DFT results

[ab initio molecular dynamics (r²SCAN, at a learned potential's melting point)] La2CuIn3 intermetallic in P6/mmm, temperature: melting, phases: both: AIMD crystal volume at the calculated melting temperature = 28.10 A^3/atom
[ab initio molecular dynamics (r²SCAN, at a learned potential's melting point)] LiCaGe3 in P-3m1, temperature: melting, phases: both: AIMD crystal volume at the calculated melting temperature = 21.99 A^3/atom
[ab initio molecular dynamics (r²SCAN, at a learned potential's melting point)] La5Ni2 intermetallic in C2/c, temperature: melting, phases: both: AIMD crystal volume at the calculated melting temperature = 30.01 A^3/atom